DFT results

DFT (PBEsol) run on SnSi6 (space group #160), Ga-on-Si substitution (site 7 of 12), 2.08% Ga doping finished: calculated gap between filled and empty levels = 0.000 eV
r2SCAN-L run on Pt5In (space group #12), (010)-oriented surface, film 8.5 angstroms in thickness finished: density of states within about 0.2 eV of the Fermi level = 1.212 states/eV per atom
HSE06 hybrid DFT run on TaNbC2 (space group I41/amd), (001) surface, 11.1 Å film finished: density of states within about 0.2 eV of the Fermi level = 0.280 states/eV per atom
r2SCAN+D3(BJ) run on Al2BP3 (space group Imm2), (100) surface, 5.4 Å film finished: ionization energy = 5.63 eV
WC run on Pt2Ni4Al5Ga (space group I4mm), far pair finished: density of states within about 0.4 eV of the Fermi level = 0.409 states/eV per atom
HSE06 hybrid DFT run on SrAg2S2 (space group Fddd), K substituting for Sr, 1 in 6 finished: calculated widest gap near the Fermi level = 2.754 eV, calculated gap between filled and empty levels = 0.000 eV
DFT (PBEsol) run on ThZn4 (space group #139) finished: density of states within about 0.4 eV of the Fermi level = 0.570 states/eV per atom
PET-MAD-S 1.6 (machine-learned potential) run on HfPtPdCu (space group #119), (100)-oriented surface, film 5.9 angstroms in thickness finished: surface energy = 2.19 J/m²